Calculated properties

N penetration into RuAl(110) (Al/Ru termination), N areal density 1.3 nm⁻², from the energetically preferred site in the top 2.15 Å to that 2.15–4.3 Å below the surface
functional: BEEF-vdW on rescaled rev-vdW-DF2 geometries
remark: not checked against measurements
overall activation barrier Ea (not ZPE-corrected): 1.33 eV